Simulation summary

Calculations on ZrWN in P3m1 with r2SCAN yield an E_f of -0.69 eV/atom. With r2SCAN, we obtain for smithsonite (CO3Zn) an E_f of -1.60 eV/atom. Measurements on CO3Zn (R-3c) find a formation enthalpy of -817 kJ/mol (smithsonite, 298.15 K). With r2SCAN, we obtain for CuPt-ordered GaInP2 (remark: doubtful: it includes the strain energy of another functional's geometry) an E_f of -0.40 eV/atom. Calculations on F3LiNa2 in Immm with PBEsol yield an E_f of -2.76 eV/atom. With PBEsol+D3(BJ), we obtain for BaMg2Sb2 in P-3m1 an E_f of -0.77 eV/atom. Calculations on CHfTi in R3m with PBEsol yield an E_f of -0.70 eV/atom. With PBEsol, we obtain for IrRuTiW in P4mm an E_f of -0.18 eV/atom. Calculations on C2HfTa in P4/nmm (2 + 2 superlattice) with PBE yield an E_f of -0.84 eV/atom.